{"compound": "In6GaAlN8", "space_group": "P3m1", "system": "-1.2% biaxial strain in the (0001) plane", "method": "GFN1-xTB (tight binding)", "V/N [Å³ per atom]": 15.8}
{"compound": "ordered AgInS1.5Te0.5", "space_group": "No. 5", "method": "PET-OMat-S (machine-learned potential)", "V/N [Å³ per atom]": 27.4}